Q: What does PBEsol ΔSCF on r2SCAN+rVV10 geometries give for a surface Ti atom (bonded to 8 Si, and to N of the adsorbate; 0.1 Å below the adsorbate-free surface's top heavy atom) beside reacted NO (split into N (on Si and Ti) and O (on Si and Ti)) on bare, unpassivated (001) surface of the C54 polymorph of TiSi2 (coverage 0.64 per nm²) (remark: its lab check passed, but had no case like this; the thin slab distorts; the surface is metastable, as it has a lower form; its calibration, in a metal, may not carry over; other products may be lower)?
A: The Fermi-referenced Ti 2p3/2 XPS binding energy calibrated to a single measured peak is 453.78 eV.

Q: What does RPBE ΔSCF on r2SCAN+rVV10 geometries give for a surface Ti atom (bonded to 5 N, and to Cl of the adsorbate; level with the adsorbate-free surface's top heavy atom; one of 4 alike) beside intact adsorbed TiCl4 on clean TiN(100) (coverage 0.86 per nm²) (remark: its lab check passed, but had no case like this; its calibration, in a metal, may not carry over)?
A: The Fermi-referenced Ti 2p3/2 XPS binding energy calibrated to a single measured peak is 454.88 eV.